Calculated properties

ordered CdSe$_{0.125}$Te$_{0.875}$ [Pmm2] (lattice fixed to that of Hg$_{8}$SeTe$_{7}$) was studied in HSE06, where its calculated electronic band gap equals 1.3 eV.
Fe$_{4}$IrPd$_{3}$ [P4/mmm] was studied in PBEsol, where its net spin moment equals 1.5 μB per atom.
Within PET-OMat-S (machine-learned potential), ZnCoO2 [Pmmm] (remark: doubtful) is found to have a θ$_{D}$^el of 481.9 K.
C$_{4}$H$_{4}$N$_{6}$S$_{2}$ [C2/c] (external pressure of 8 GPa) was studied in DSH, where its calculated smallest valence-to-conduction band gap at the same k-point equals 5.806 eV.
Within HSE06, Cu$_{2}$CoCl$_{4}$ [I$\bar{4}$2m] is found to have a net spin moment of 0.4 μB per atom.
KAuCl₄ (potassium gold chloride) [C2/c, monoclinic] was studied in LDA, where its harmonic average of the effective mass of holes over crystal directions equals 2.276 m0.
Within PBEsol, CrTiBr5 [Immm] is found to have a lowest zone-center optical phonon frequency (negative if imaginary) of -71.69 1/cm.
Within PET-MAD-S 1.6 (machine-learned potential), Na$_{2}$AuGaF$_{6}$ [C2/m] (remark: without LO-TO splitting) is found to have a highest phonon wavenumber at q = 0 (without LO–TO splitting) of 564 1/cm.
Within HSEsol, Pt$_{7}$Ni [Fm$\bar{3}$m] (remark: doubtful: the run may have ended in a false, metastable or unconverged electronic or spin state) is found to have a cell volume per atom of 14 Å3/atom.
Within r2SCAN, TaW4Mo4 [I4/mmm] is found to have a second-order elastic constant C$_{33}$ of 513.1 GPa, a second-order elastic constant C$_{44}$ of 122.2 GPa, a Hill-averaged Poisson ratio of 0.292, a longitudinal wave speed c$_{L}$ in a polycrystal of 5.603 km s⁻¹, a transverse wave speed c$_{T}$ in a polycrystalline solid of 3.036 km s⁻¹ and a θ$_{D}$^el of 400.5 K.
copper carbodiimide (CuCN$_{2}$) [P6$_{3}$/mmc] was studied in r2SCAN, where its density equals 4.252 g/cm³, its mean NN distance equals 1.457 angstrom, its a-axis lattice constant equals 3.171 angstrom, its cell parameter along the c axis equals 9.290 angstrom and its Cu-site bond length averaged over the 6 nearest neighbours equals 2.131 angstrom.
Within HSE06+D3, C$_{8}$H$_{2}$Cl$_{4}$O$_{4}$ [C2/m] (external pressure of 6 GPa) is found to have a cell volume per atom of 12 Å3/atom.
Within r2SCAN, Zr$_{3}$Rh$_{2}$Pt [P4/mmm] is found to have a cell volume per atom of 18 Å3/atom.
Sc$_{5}$SbTe$_{4}$ [Immm] (lattice fixed to that of Sc$_{5}$AsTe$_{4}$) was studied in r2SCAN, where its electronic DOS in a window of about ±0.2 eV centered on the Fermi energy equals 0.625 states/eV per atom.
Ca6Cd2N [Fm-3m] was studied in HSE06, where its cell volume per atom equals 29 Å3/atom.
FePt$_{6}$Ni [P4/mmm] (+4.5% (001) biaxial strain, out-of-plane dimension fixed) was studied in PBEsol, where its mean NN distance equals 2.773 angstrom, its shortest bond length from Fe to its first coordination sphere equals 2.771 angstrom and its distance from iron to the furthest atom in its first coordination sphere equals 2.838 angstrom.
BaAgSbO$_{4}$ [P$\bar{4}$2c] was studied in TASK, where its median ħω of optical transitions equals 10.17 eV.
ordered Cs$_{0.75}$Na$_{0.25}$Te [Immm] was studied in r2SCAN, where its cell volume per atom equals 50 Å3/atom.
Na$_{6}$O$_{2}$ClBr [Cmmm] was studied in MACE-MPA-0 (machine-learned potential), where its cell volume per atom equals 20 Å3/atom.
Within PET-OMAD-S+D3(BJ) (machine-learned potential), beta-beryllium oxide (-1% biaxial strain parallel to (001)) is found to have a strain energy of 1.706 meV per atom and a mean biaxial stress (tension positive) of -3.909 GPa.
trigonal barium disilicide (ε = -3% along [1$\bar{1}$00], all other strain components zero) was studied in WC, where its electronic DOS in a window of about ±0.2 eV centered on the Fermi energy equals 0.325 states/eV per atom, its Fermi velocity averaged over the Fermi surface equals 5.801 10⁵ m/s, its strain energy equals 9.018 meV per atom and its uniaxial normal stress (compression negative) equals -3.912 GPa.
PtPdZnGa [P4mm] was studied in vdW-DF2, where its cell volume per atom equals 16 Å3/atom.
MgBi$_{4}$O$_{8}$ [P$\bar{1}$] was studied in TM, where its m$_{e}$* equals 0.67 m0.
La2Ni4P3 [I-4m2] was studied in PBEsol, where its incompressibility equals 143 GPa.